Simulation summary

revPBE run on Ge6 Pb1 Sn1 Te8 [Cm] (remark: doubtful: it includes the strain energy of another functional's geometry) finished: energy of mixing ΔE_mix (reference states: SnGe3Te4 and PbGe3Te4, both in space group Cm) = 0.390 meV atom⁻¹